First-principles data

- Tl2HgSe2 (Pbam), (010) surface, 11.4 Å film: hybrid DFT (HSE06) γ_surf 0.17 J m-2
- (010)-oriented HfTiV₂O₈ surface (Cmmm), film thickness 9.9 Å: DFT-PBEsol γ_surf 0.67 J m-2
- (112̄0)-oriented scandium monoselenide surface (P6̄m2), film thickness 9.0 Å: PET-MAD-S 1.6 (machine-learned potential) γ_surf 1.09 J m-2
- (010)-oriented Ca₂MgO₃ surface (Immm), film thickness 11.6 Å: rigid-ion Morse (force field) γ_surf 0.80 J m-2
- LaScZn2 (P4/mmm), (110) surface, 7.3 Å film: PET-OMAD-S (machine-learned potential) γ_surf 0.93 J m-2
- CeRuSn (C2/m), (010) surface, 4.8 Å film: hybrid DFT (HSE06) (remark: doubtful: it includes the strain energy of another functional's geometry) γ_surf 1.16 J m-2
- (112̄0)-oriented BaMg₂Ag₄Zn surface (R3̄m), film thickness 11.5 Å: DFT-PBEsol γ_surf 0.75 J m-2
- (100)-oriented Ir₃Rh surface (I4/mmm), film thickness 3.8 Å: BEEF-vdW (remark: doubtful: it includes the strain energy of another functional's geometry) γ_surf 2.76 J m-2
- (100)-oriented Ca₂Pd₂Bi surface (P4/mbm), film thickness 7.8 Å: r2SCAN+rVV10+SOC γ_surf 0.98 J m-2
- (100)-oriented CoNi₄Al₅ surface (C2/m), film thickness 11.7 Å: DFT-PBEsol γ_surf 2.17 J m-2
- (001)-oriented SrPtIn surface (P2₁3), film thickness 10.5 Å: vdW-DF3-opt1 (remark: doubtful: it includes the strain energy of another functional's geometry) γ_surf 0.85 J m-2
- (001)-oriented Ti₃MoC₃ surface (Cmcm), film thickness 4.3 Å: r2SCAN+SOC (remark: doubtful: it includes the strain energy of another functional's geometry) γ_surf 1.86 J m-2
- Rh8Co (I4/mmm), (001) surface, 3.7 Å film: HISS (remark: not the ground state; doubtful: it includes the strain energy of another functional's geometry) γ_surf 1.70 J m-2
- (112̄0)-oriented Ce₂O₂S surface (P3̄m1), film thickness 5.9 Å: DFT-PBEsol γ_surf 1.12 J m-2
- Hf2CSb (P63/mmc), (11-20) surface, 6.8 Å film: DFT (r2SCAN) γ_surf 1.80 J m-2
- (100)-oriented La₅IrGa₂ surface (Pbam), film thickness 19.8 Å: rev-vdW-DF2 (remark: doubtful: it includes the strain energy of another functional's geometry) γ_surf 0.86 J m-2
- (110)-oriented Ru₄CoAl₅ surface (P4/mmm), film thickness 4.2 Å: r2SCAN+rVV10 (remark: doubtful: it includes the strain energy of another functional's geometry) γ_surf 2.71 J m-2
- (100)-oriented Au₄InSnSb₂ surface (I4/mmm), film thickness 14.1 Å: DFT (r2SCAN) γ_surf 0.46 J m-2
- K2BF6 (Cm), (010) surface, 7.8 Å film: DFT-PBEsol γ_surf 0.16 J m-2
- (100)-oriented BaZn₂Bi₂ surface (I4/mmm), film thickness 5.0 Å: PET-OMat-S (machine-learned potential) γ_surf 0.38 J m-2
- (110)-oriented Zr₅VRu₄ surface (P4/mmm), film thickness 9.1 Å: DFT-PBEsol (remark: doubtful) γ_surf 2.16 J m-2
- (112̄0)-oriented BaYPt₂P₂ surface (P3̄m1), film thickness 6.2 Å: r2SCAN+D3(BJ)-ATM+SOC γ_surf 1.35 J m-2
- (101̄0)-oriented CaSbF₆ surface (R3̄), film thickness 8.7 Å: DFT (LDA) (remark: doubtful: it includes the strain energy of another functional's geometry) γ_surf 0.44 J m-2
- (100)-oriented ScRhCuSi₂ surface (I4̄m2), film thickness 7.7 Å: SOGGA (remark: doubtful: it includes the strain energy of another functional's geometry) γ_surf 2.01 J m-2
- (101̄0)-oriented ZrPtSi surface (P6₃mc), film thickness 14.6 Å: DFT (r2SCAN) γ_surf 2.19 J m-2
- (001)-oriented NbGa surface (I4₁/amd), film thickness 14.8 Å: PET-OMAD-S (machine-learned potential) γ_surf 2.10 J m-2
- Ti2Si (P-62m), (10-10) surface, 17.7 Å film: DFT-PBEsol γ_surf 2.56 J m-2
- (100)-oriented MgZnSe₂ surface (Pmn2₁), film thickness 8.2 Å: DFT (LDA) (remark: doubtful: it includes the strain energy of another functional's geometry) γ_surf 0.52 J m-2
- (010)-oriented Sc₃InN₄ surface (Pmmn), film thickness 11.3 Å: PET-OMat-S (machine-learned potential) γ_surf 0.99 J m-2
- (110)-oriented Y₃Au₂Ga surface (P4/mmm), film thickness 10.0 Å: PET-OMat-S (machine-learned potential) γ_surf 0.88 J m-2
- CaZn2AlSi (Imm2), (100) surface, 12.0 Å film: optPBE-vdW (remark: doubtful: it includes the strain energy of another functional's geometry) γ_surf 0.99 J m-2
- (101̄0)-oriented Ru₃PtGa₄ surface (R3̄m), film thickness 3.7 Å: DFT-PBEsol γ_surf 2.07 J m-2